[DFT-r2SCAN] CaYCuS3 (C2/m) (remark: without LO-TO splitting): maximum zone-center phonon frequency (no LO-TO splitting) = 312 cm^-1
[DFT-HSE06] Sc3As2S (P-3m1) (remark: without LO-TO splitting): maximum zone-center phonon frequency (no LO-TO splitting) = 298 cm^-1